We ran r²SCAN-D4//ωB97X-D3(BJ) on gaseous SeOCl⁻ (triplet, anion of: chlorooxoselenium) (remark: a ground state's spin is unsure) and found that its S–T gap E_singlet − E_triplet (without ZPVE) is 0.15 eV. When gaseous Mo(NH2)3⁺ (triplet, cation of: triamidomolybdenum) is calculated with PBE0-D3(BJ)//ωB97X-D3(BJ) (remark: the singlet is spin-contaminated, so the true gap is probably about twice this), the S–T gap E_singlet − E_triplet (without ZPVE) is 0.33 eV. When gaseous TiCpCl (name: chloro(cyclopentadienyl)titanium) is calculated with PBE0-D3(BJ)//ωB97X-D3(BJ) (remark: the singlet is spin-contaminated, so the true gap is probably about twice this), the S–T gap E_singlet − E_triplet (without ZPVE) is 0.32 eV. When gaseous VOCl (name: chlorooxovanadium) is calculated with ωB97M-V//ωB97X-D3(BJ) (remark: the singlet is spin-contaminated, so the true gap is probably about twice this), the S–T gap E_singlet − E_triplet (without ZPVE) is 0.42 eV. When gaseous RuMeF3 (name: trifluoro(methyl)ruthenium) is calculated with ωB97M-V//ωB97X-D3(BJ) (remark: a ground state's spin is unsure), the S–T gap E_singlet − E_triplet (without ZPVE) is 0.05 eV. We ran B2GP-PLYP-D3(BJ)//ωB97X-D3(BJ) on gaseous RuMeCl2⁺ (triplet, cation of: dichloro(methyl)ruthenium) (remark: the singlet is spin-contaminated, so the true gap is probably about twice this; a ground state's spin is unsure) and found that its S–T gap E_singlet − E_triplet (without ZPVE) is 0.28 eV. When gaseous IrMeF3⁻ (triplet, anion of: trifluoro(methyl)iridium) is calculated with B2GP-PLYP-D3(BJ)//ωB97X-D3(BJ) (remark: the singlet is spin-contaminated, so the true gap is probably about twice this), the S–T gap E_singlet − E_triplet (without ZPVE) is 0.41 eV. We ran ωB97M-V//ωB97X-D3(BJ) on gaseous FeH(CO)3⁺ (triplet, cation of: tricarbonylhydridoiron) (remark: the singlet is spin-contaminated, so the true gap is probably about twice this) and found that its S–T gap E_singlet − E_triplet (without ZPVE) is 0.48 eV.